Calculated properties

Crystal & Space group & System & Functional & Remark & Result \\
\hline
Fe4PtNi & Pmmm & (110) surface, 4.2 Å film & GGA-PBEsol & - & mean distance to the nearest neighbour 2.393 Å; distance between the film's outermost nuclei 2.132 Å; shortest distance between two atoms 2.351 Å \\
ZrTi6Ge4 & R-3m & (0001) surface, 14.0 Å film & HSE12s & - & density of states within about 0.2 eV of the Fermi level 0.770 states/eV per atom \\
(010)-oriented Mg2GeSiO6 surface & P21/c, No. 14 & 7.6 Å thick layer & GGA-PBEsol & - & theoretical smallest direct gap 2.750 eV \\
theta-Ga2Cu & P4/mmm, No. 123 & Si-on-Ga substitution (SiGa), Si doping level: 12.5% & v2-sregTM & - & density of states within about 0.4 eV of the Fermi level 0.271 states/eV per atom \\
Au4Ti & C2/m, No. 12 & Pd-on-Ti substitution (PdTi), 1/6 substitution & GGA-PBEsol & - & density of states within about 0.4 eV of the Fermi level 0.472 states/eV per atom \\
PdNb8 & I4/mmm, No. 139 & neutral vacant Nb site (VNb) (14-fold site), 27-atom simulation cell, Pd-rich chemical potentials & r²SCAN & - & defect formation energy 3.04 eV \\
Ga3Al2N2P3 & Cm & - & r²SCAN & - & mean electron mass 0.36 m_e \\
(10-11)-oriented AgPt4 surface & R-3m, No. 166 & 9.5 Å thick layer & GGA-PBEsol & - & density of states within about 0.2 eV of the Fermi level 1.369 states/eV per atom \\
(110)-oriented In5YLa4 surface & P4/mmm, No. 123 & 10.8 Å thick layer & r2SCAN+D3(BJ)+SOC & - & work function 2.97 eV \\
CoIr & R-3m, No. 166 & - & r²SCAN & - & theoretical band gap 0.00 eV \\
TaV5C4 & - & (100) film, about 12 Å thick (on the ordered crystal's own axes) & GGA-PBEsol & - & density of states within about 0.2 eV of the Fermi level 0.842 states/eV per atom \\
Ni12Pd2PtFe & Pmm2, No. 25 & neutral Pt-on-Ni antisite defect (PtNi) (site 4 of 8), 32-atom supercell, elemental reference states & r²SCAN & - & defect formation energy -0.19 eV \\
Hf6ZrC3N4 & C2/m & neutral C vacancy (site 2 of 2), 42-atom cell & r²SCAN & - & mean outward shift of the defect site's first shell of neighbours 0.099 Å; largest shift of a host atom 0.100 Å \\
NbPbO3 & Pm-3m, No. 221 & neutral vacant O site (VO), calculated in a cell of 40 atoms & r²SCAN & - & density of states within about 0.4 eV of the Fermi level 0.282 states/eV per atom \\
BaPt4Al6 & P-6m2 & neutral Pt vacancy (8-fold site), 33-atom cell & SOGGA & - & density of states within about 0.4 eV of the Fermi level 0.374 states/eV per atom \\
GaFe6Ge & P4/mmm, No. 123 & Pb-on-Ge substitution (PbGe), 1/4 substitution & TASK & - & density of states within about 0.4 eV of the Fermi level 0.543 states/eV per atom; spin polarisation near the Fermi level -38.34 %; net spin moment of the cell 64.35 μB; largest spin moment on one atom 2.799 μB \\
AuAgBa2Sb2 & P-6m2, No. 187 & neutral Ag-on-Ba antisite defect (AgBa), 24-atom supercell, elemental reference states & HSE & doubtful: it includes the strain energy of another functional's geometry & defect formation energy 3.83 eV \\
silver zinc phosphate (AgZnPO4) & I-4, No. 82 & Sb-on-P substitution (SbP), 1/5 substitution & HSE & doubtful: it includes the strain energy of another functional's geometry & substitution energy 5.52 eV \\
(110)-oriented Cd2OSe surface & I-42d, No. 122 & 5.9 Å thick layer & GGA-PBEsol & - & surface energy 0.50 J/m2 \\
Ca2Pt2Sn & Immm & (100) surface, 4.4 Å film & GGA-PBEsol & - & work function 3.35 eV \\
(010)-oriented Al4CuNi2 surface & Amm2, No. 38 & 5.5 Å thick layer & HSE & doubtful: it includes the strain energy of another functional's geometry & surface energy 1.76 J/m2 \\
Ni2MnMgN & P4/mmm, No. 123 & - & GGA-PBEsol & - & transverse speed of sound in a polycrystal 3.688 km/s; elastic Debye temperature 551.9 K \\
(100)-oriented Pb2Pt surface & I4/mcm, No. 140 & 13.9 Å thick layer & r2SCAN+SOC & - & density of states within about 0.2 eV of the Fermi level 0.471 states/eV per atom \\
Co6Nb4Ta3 & R-3m, No. 166 & - & r²SCAN & without LO-TO splitting & top optical phonon 310 cm-1 \\
(100)-oriented SnCd4Se5 surface & I4/mmm, No. 139 & 8.0 Å thick layer & PET-MAD-S 1.6 (machine-learned potential) & - & surface energy 0.33 J/m2 \\
Ir2HfSc2 & P-3m1, No. 164 & - & HSE & - & density of states within about 0.4 eV of the Fermi level 0.516 states/eV per atom \\
Co5Fe3 & R-3m, No. 166 & neutral vacant Co site (VCo) (next to 8 Co), 32-atom simulation cell, Fe-rich chemical potentials & r2SCAN+rVV10 & - & defect formation energy 1.62 eV \\
(110)-oriented Cr3Si4 surface & I4/mmm, No. 139 & 8.5 Å thick layer & HSE & doubtful: it includes the strain energy of another functional's geometry & surface energy 2.12 J/m2 \\
(100)-oriented TiSc4N4 surface & I4/m, No. 87 & 10.4 Å thick layer & HSE & - & work function 2.11 eV \\
(11-20)-oriented ZnPd2Ba6 surface & P-31m, No. 162 & 3.9 Å thick layer & HSE & - & theoretical band gap 0.00 eV \\
LaIrRhO6 & P312 & - & MACE-MPA-0 (machine-learned potential) & not the ground state & shear modulus (Hill average) 42.21 GPa; Young's modulus (Hill average) 114.4 GPa; highest zone-centre vibration of the computed cell 614.6 cm⁻¹; energy of mixing from LaIr2O6 and LaRh2O6 in the P-31m structure -25.41 meV/atom; Poisson's ratio (Hill average) 0.355; longitudinal speed of sound in a polycrystal 5.150 km/s \\
W3V & Fm-3m, No. 225 & - & r²SCAN & - & volume 15.3 Å³/atom \\